## Mo4SeTe7 in P3m1, -3.6% biaxial strain in the (0001) plane
rev-vdW-DF2 results
strain energy Es: 34.47 meV atom⁻¹
direction-averaged in-plane stress σip (positive for tension): -6.449 GPa

## Si4CSn3 in Pmm2
GFN1-xTB (tight binding) results
remark: without LO-TO splitting
highest-frequency Γ mode without LO–TO splitting: 632 1/cm

## Al5BN5P in Cm, on the lattice of Ga5BN5P
vdW-DF2 results
calculated E_gap: 0.80 eV

## Hf6Zn4InPb in I4/mmm, +2% biaxial strain in the (001) plane
PBEsol results
volume per atom: 19.0 Å³ per atom